niobium pentoxide (Nb2O5) [Cmmm, orthorhombic] (+1.6% uniaxial strain along [100]) was studied in DFT-PBE, where its calculated band gap equals 1.51 eV. Measurements on unstrained Nb2O5 (U3O8 type) find a band gap of 3.3 eV. ZrSiC2 [R3m, rhombohedral] (+3.6% biaxial strain in the (0001) plane, other dimensions held) was studied in HSE06@PBE, where its calculated band gap equals 1.93 eV. Within DFT-PBEsol, Ba2YCu5S6 [C2/m] (-0.75% biaxial strain in the (100) plane) is found to have a calculated band gap of 0.83 eV. Within rev-vdW-DF2, Ga2B2N3P [Pmm2, orthorhombic] (at 2 GPa) is found to have a calculated band gap of 1.61 eV. Within DFT-PBEsol, InAgAsCl [P3m1, trigonal] (+2% biaxial strain in the (0001) plane, other dimensions held) is found to have a calculated band gap of 0.18 eV. Within WC, FeRbTe2 [C2/c, monoclinic] is found to have a calculated band gap of 0.26 eV. aluminum phosphate (AlPO4) [I-4, tetragonal] (+2.4% uniaxial strain along [110]) was studied in AM05, where its calculated band gap equals 6.16 eV. Experiment gives unstrained AlPO4 (phase not stated) an optical gap of 8.1 eV. Within DFT-PBEsol, PdCd2 [I4/mmm, tetragonal] is found to have a calculated band gap of 0.00 eV. Within DFT (LDA), InCu2AlO4 [P-3m1, trigonal] (-0.8% biaxial strain in the (0001) plane) is found to have a calculated band gap of 0.73 eV. Within PBE0, Cd2PbS2Se [P3m1, trigonal] is found to have a calculated band gap of 2.45 eV. yttrium orthoaluminate (YAlO3) [R3m, rhombohedral] was studied in DFT-r2SCAN, where its calculated band gap equals 3.59 eV. TiNiTe4 [P2/m] was studied in DFT-PBEsol, where its calculated band gap equals 0.00 eV.